15R-ZnS (R3m), Bi substituting for Zn (site 4 of 5), 1 in 15 / HSE (remark: doubtful: it includes the strain energy of another functional's geometry) / substitutional energy: 3.5 eV
Pt2 Sc1 Y1 (P2₁/m), Co_Pt (10-fold site), substitution level 1/16 / r2SCAN+rVV10 / substitutional energy: 2.7 eV
Al11 La1 Pd1 (C2/m), Ni_Pd, substitution level 1/4 / r²SCAN / substitutional energy: 0.6 eV
Bi1 O4 Sc1 (Cmmm), Y_Sc, substitution level 1/4 / PET-OMat-S+D3(BJ) (machine-learned potential) / substitutional energy: -0.1 eV
iridium monoboride (Cmcm), Co_Ir, substitution level 1/16 / r²SCAN / substitutional energy: 0.9 eV
As2 La1 Mg1 Ni2 (C2/m), Pb_Mg, substitution level 1/4 / GGA-PBEsol / substitutional energy: 2.5 eV
Ag4 Al3 (I4mm), Sn_Al (site 3 of 3), substitution level 1/15 / r²SCAN / substitutional energy: 0.8 eV
In1 Se3 Y1 (P3m1), Sb_Se (next to 1 In), substitution level 1/27 / MACE-MPA-0+D3(BJ) (machine-learned potential) / substitutional energy: 2.2 eV
copper germanium sulphide (Imm2), Mg_Cu, substitution level 1/10 / vdW-DF2 (remark: doubtful: it includes the strain energy of another functional's geometry) / substitutional energy: -2.3 eV
Nb5 V1 (C2/m), Mo_Nb (site 3 of 3), substitution level 1/20 / GGA-PBEsol / substitutional energy: -0.3 eV
Pd6 Sb4 Y1 (P6̄m2), Bi_Sb (6-fold site), substitution level 1/12 / DFT-LDA (remark: doubtful: it includes the strain energy of another functional's geometry) / substitutional energy: 0.6 eV
HfTiAsP (P-3m1), Ge substituting for As, 1 in 8 / GGA-PBEsol / substitutional energy: 1.0 eV
Bi2 O6 Pd1 Sr1 (R3), Te_Bi (site 2 of 2), substitution level 1/8 / HSE (remark: doubtful: it includes the strain energy of another functional's geometry) / substitutional energy: 0.8 eV
Ga1 Hf2 Mn3 (P6₃/mmc), Pb_Ga, substitution level 1/6 / GGA-PBEsol / substitutional energy: 2.3 eV
B-tantalum(V) oxide (C2/c), Se_Ta, substitution level 1/12 / HSE / substitutional energy: 10.1 eV
C1 Nb6 P2 (C2/m), Ti_Nb (14-fold site), substitution level 1/18 / HSE (remark: doubtful: it includes the strain energy of another functional's geometry) / substitutional energy: -0.4 eV
Fe1 La2 Li1 O6 (R3̄), Ca_La, substitution level 1/8 / GGA-PBEsol (remark: not the ground state) / substitutional energy: 3.7 eV
Ti2AgAl3 (C2/m), Cu substituting for Ag, 1 in 6 / GGA-PBEsol / substitutional energy: -0.2 eV
Ba2CuO3 (Immm), Y substituting for Ba, 1 in 10 / r2SCAN+SOC (remark: doubtful: it includes the strain energy of another functional's geometry) / substitutional energy: -2.0 eV
auricupride (AuCu₃), Zn_Cu, substitution level 1/24 / HSE (remark: doubtful) / substitutional energy: -0.3 eV
Ba8 Ir1 Sr6 (R3̄), La_Ba (12-fold site), substitution level 1/16 / r2SCAN+rVV10 / substitutional energy: 0.9 eV
full-Heusler FeCo₂Ge, Bi_Co, substitution level 1/16 / r2SCAN+rVV10 (remark: doubtful: it includes the strain energy of another functional's geometry) / substitutional energy: 6.3 eV
wurtzite-stannite Cu₂HgSiS₄, substitutional vanadium on the Si site, substitution level 1/4 / r²SCAN / substitutional energy: -0.5 eV
Pd1 Sc1 Si1 (Pnma), Ge_Si, substitution level 1/8 / HSE / substitutional energy: 0.1 eV
Ge2 Ir1 Mg1 Sr1 (I4̄m2), Sb_Ge, substitution level 1/10 / HSE / substitutional energy: -0.3 eV
Hf3S4Te2 (P3m1), Ta substituting for Hf (site 2 of 3), 1 in 12 / r2SCAN+D3(BJ) / substitutional energy: 2.6 eV
CuAu-type NbIr, Li_Ir, substitution level 1/16 / HSE (remark: doubtful: it includes the strain energy of another functional's geometry) / substitutional energy: 1.7 eV
silicon diphosphate (P2₁/c), Bi_Si, substitution level 1/4 / r²SCAN / substitutional energy: 7.3 eV
Hf2 Pd1 Si2 (C2/m), Ge_Si (next to 5 Hf, 3 Pd and 1 Si), substitution level 1/12 / GGA-PBEsol / substitutional energy: 0.6 eV
As2 Cd1 Cu1 La1 (P3m1), Mg_Cu, substitution level 1/6 / r²SCAN / substitutional energy: -0.7 eV
β-dibarium titanate, Rh_Ti, substitution level 1/4 / r²SCAN (remark: doubtful: it includes the strain energy of another functional's geometry) / substitutional energy: 9.3 eV
Co1 Si1 Ti1 (P6̄2m), substitutional vanadium on the Ti site, substitution level 1/9 / PET-OMat-S (machine-learned potential) / substitutional energy: 0.7 eV